{"compound": "MnP2O7", "space_group": "P6_3/m", "system": "AFM stacking of FM (0001) layers", "method": "LDA", "remark": "doubtful: it includes the strain energy of another functional's geometry", "energy relative to the ferromagnetic start [meV per Mn atom]": 0.38}